With DFT-HSE06, we obtain for a neutral Ta vacancy in HfTa2Si2 (space group P4/mbm) (30-atom cell) an electronic DOS in a window of about ±0.4 eV centered on the Fermi energy of 0.247 states/eV per atom.
With DFT-HSE06, we obtain for Re substituting for Sn in α-Sn (space group Fd-3m) (1 in 32) (remark: doubtful) an electronic DOS in a window of about ±0.4 eV centered on the Fermi energy of 0.203 states/eV per atom.
With DFT-HSE06, we obtain for a (110)-oriented orthorhombic BaGa2Al4 surface (space group No. 65) (8.6 Å film) (remark: doubtful) an electronic DOS in a window of about ±0.2 eV centered on the Fermi energy of 0.296 states/eV per atom.
With PET-MAD-S 1.6 (machine-learned potential), we obtain for trigonal Al4GaB7P12 (space group No. 156) (far pair) a pair interaction energy (negative = attractive) of -0.594 eV.
Calculations on the Ni_i⁰ defect in tetragonal HfNiAl5 (space group No. 123) (28-atom cell, from the pure elements) with DFT-r2SCAN yield a defect formation energy of -0.54 eV.
Calculations on orthorhombic BaLa2Ru6Sb6 (space group No. 69) with PET-OMAD-S (machine-learned potential) yield a V/N of 22.0 Å³ per atom.
With DFT-PBEsol, we obtain for tetragonal MnFeIr6 (space group No. 123) an electronic DOS in a window of about ±0.4 eV centered on the Fermi energy of 1.160 states/eV per atom, a spin polarisation near the Fermi level of 13.09 %, a largest on-site spin moment of 2.370 μB and a local orbital moment on the most magnetic species of 0.125 μB.
Calculations on the Sb_Ge defect (site 5 of 8) in rhombohedral Sn3Si5Ge8 (space group No. 160) (1 in 24) with BEEF-vdW yield an electronic DOS in a window of about ±0.4 eV centered on the Fermi energy of 0.149 states/eV per atom.
Calculations on a neutral Zn vacancy in Sc4Rh2CuZn (space group R-3m) (32-atom cell, from the pure elements) with BLYP (remark: doubtful: it includes the strain energy of another functional's geometry) yield a defect formation energy of 0.53 eV.
With rVV10, we obtain for the V_Se⁰ defect (site 2 of 6) in trigonal Hf4PtSe6Te4 (space group No. 156) (45-atom cell) an electronic DOS in a window of about ±0.4 eV centered on the Fermi energy of 0.328 states/eV per atom.
Calculations on the Ca_i⁰ defect in trigonal Ca3STe2 (space group No. 164) (24-atom cell) with DFT-HSE06 (remark: doubtful: the moment doesn't fit the electron count, so bands are partly filled on this k-mesh) yield a theoretical max. energy gap near EF of 1.706 eV, a theoretical energy of the lowest unoccupied state relative to the highest occupied state of 0.000 eV, a net magnetic moment of the simulation cell (spin only) of 1 μB and a largest on-site spin moment of 0.078 μB.
With r2SCAN+rVV10, we obtain for the Pd_Bi defect in rhombohedral Ba2BiTaO6 (1 in 4) (remark: doubtful: it includes the strain energy of another functional's geometry) an energy of substitution of 2.28 eV.
With HSE12s, we obtain for the V_Cu⁰ defect (site 1 of 7) in orthorhombic Cu14ZnGe (space group No. 38) (48-atom cell) an electronic DOS in a window of about ±0.4 eV centered on the Fermi energy of 0.228 states/eV per atom.
With DFT-PBEsol, we obtain for a (100)-oriented monoclinic Fe3Pt2Ni surface (space group No. 12) (12.8 Å film) a theoretical energy band gap of 0.00 eV.
With DFT-r2SCAN, we obtain for orthorhombic MgNi2Pd2Ag4 (space group No. 71) (remark: doubtful: a missing or small moment may come from starting with too little spin, or none) a formation enthalpy of 0.00 eV per atom.
Calculations on a (010)-oriented monoclinic Fe2P2O7 surface (space group No. 12) (4.0 Å film) with MACE-MPA-0 (machine-learned potential) yield an E_surf of 1.02 J/m².
Calculations on the Vac_Mo⁰ defect (site 2 of 2) in orthorhombic VMo2TaS8 (space group No. 25) (24-atom cell, from the pure elements) with r2SCAN+rVV10 (remark: doubtful: it includes the strain energy of another functional's geometry) yield a defect formation energy of 5.02 eV.
Calculations on the V_Se⁰ defect (site 2 of 4) in triclinic CrPSe4 (space group No. 2) (36-atom cell) with HSE06+SOC yield a theoretical max. energy gap near EF of 1.343 eV, a theoretical energy of the lowest unoccupied state relative to the highest occupied state of 1.343 eV, a net magnetic moment of the simulation cell (spin only) of 18.01 μB, a largest on-site spin moment of 3.260 μB and a largest absolute orbital contribution to an atom's magnetic moment of 0.020 μB.
Calculations on tetragonal MnFe4PtNi4 (space group No. 99) with SevenNet-l3i5 (machine-learned potential) (remark: doubtful: it relaxed to a cell whose proportions differ from the given one's by over 8%) yield a G_Hill of 88.02 GPa, a Hill-averaged Young's modulus of 236.5 GPa, an elastic modulus C11 of 367.4 GPa, an elastic modulus C12 of 182.6 GPa, an elastic modulus C13 of 224.8 GPa and an elastic modulus C33 of 275.6 GPa.
With DFT-PBEsol, we obtain for trigonal Mg6SSe5 (space group No. 157) a V/N of 25.5 Å³ per atom.
With r2SCAN+SOC, we obtain for orthorhombic YRu2CP (space group No. 63) a theoretical energy band gap of 0.00 eV.
Calculations on the V_Al⁰ defect (next to 8 Al and 4 Ta) in tetragonal TaCuAl6 (space group No. 123) (32-atom cell) with DFT-r2SCAN yield an average outward breathing displacement of the defect's nearest neighbours of -0.027 Å and a max. displacement of host atoms of 0.059 Å.
With DFT-HSE06, we obtain for tetragonal Pt2CuGa (space group No. 123) a theoretical energy band gap of 0.00 eV.
With MACE-MPA-0 (machine-learned potential), we obtain for beta-Mn3Al9Si a formation enthalpy of -0.31 eV per atom.
Calculations on the V_Al⁰ defect (next to 6 Al and 6 Zr) in trigonal Zr2Ta2AlC3 (space group No. 156) (48-atom cell) with DFT-r2SCAN yield an electronic DOS in a window of about ±0.4 eV centered on the Fermi energy of 0.399 states/eV per atom.
With r2SCAN+SOC, we obtain for a (100)-oriented tetragonal BaCaLa surface (space group No. 129) (3.9 Å film) (remark: doubtful: a label or description may not fit the structure that was computed) an E_surf of 0.48 J/m².
Calculations on the Pb_Mo defect in hexagonal TiWMo2Co12 (space group No. 187) (1 in 6) with DFT-r2SCAN yield an electronic DOS in a window of about ±0.4 eV centered on the Fermi energy of 0.897 states/eV per atom.
With DFT-r2SCAN, we obtain for a (001) slab of CaPtH4 (about 10 Å thick (on the ordered crystal's own axes), with Cl for the outermost H) an electronic DOS in a window of about ±0.2 eV centered on the Fermi energy of 0.255 states/eV per atom.
With DFT-r2SCAN, we obtain for tetragonal Be12Mo (space group No. 139) an electronic DOS in a window of about ±0.4 eV centered on the Fermi energy of 0.150 states/eV per atom.
Calculations on Fe2Co2Pd4As3P (space group Fmm2) with MACE-MPA-0 (machine-learned potential) yield a B0 of 174 GPa.
With HSE12s, we obtain for hexagonal Ti6RuAlC4 (space group No. 187) an electronic DOS in a window of about ±0.4 eV centered on the Fermi energy of 0.304 states/eV per atom.
With DFT-r2SCAN, we obtain for the Sb_Si defect (site 2 of 2) in tetragonal MgBeSi2P4 (space group No. 82) (1 in 10) a net magnetic moment of the simulation cell (spin only) of 0.998 μB and a largest on-site spin moment of 0.086 μB.